DFT results

4H-CSi, Ir on the Si site (IrSi), 4H polytype, charge 0, spin 1/2, on the hexagonal site of Si, about Cs symmetry, nucleus: Ir with 4 C at 1.99 to 2.05 Å, part of the defect and with the most spin / r2SCAN on HSE06 geometries (remark: transition-metal guests' couplings missed their lab check; the orbital term is left out, and may be large; the isotropic part lacks core polarization; in a test radical the isotropic part was over 25% off the all-electron value) / anisotropic ¹⁹³Ir hyperfine constant b (A∥ = a + 2b): 26.3 MHz
β-N4Si3, Ir interstitial (Ir_i), charge +2, spin 1/2, about Ci symmetry, nucleus: Ir with 6 N at 2.26 to 2.54 Å, part of the defect and with the most spin / r2SCAN on HSE06 geometries (remark: transition-metal guests' couplings missed their lab check; the orbital term is left out, and may be large; the isotropic part lacks core polarization; in a test radical the isotropic part was over 25% off the all-electron value) / anisotropic ¹⁹³Ir hyperfine constant b (A∥ = a + 2b): 13.6 MHz
wurtzite ZnO (space group P63mc), Ir on Zn's site, charge 0, spin 3/2, about C3v symmetry, nucleus: Ir with 4 O at 2.13 to 2.15 Å, part of the defect and with the most spin / r2SCAN on HSE06 geometries (remark: transition-metal guests' couplings missed their lab check; the orbital term is left out, and may be large; the isotropic part lacks core polarization; in a test radical the isotropic part was over 25% off the all-electron value) / anisotropic ¹⁹³Ir hyperfine constant b (A∥ = a + 2b): 0.82 MHz
diamond (C), Ir on a lattice site (IrC), charge 0, spin 1/2, about C3v symmetry, nucleus: Ir with 12 C at 1.84 to 2.58 Å, part of the defect and with the most spin / r2SCAN on HSE06 geometries (remark: transition-metal guests' couplings missed their lab check; the orbital term is left out, and may be large; the isotropic part lacks core polarization; in a test radical the isotropic part was over 25% off the all-electron value) / anisotropic ¹⁹³Ir hyperfine constant b (A∥ = a + 2b): 49.2 MHz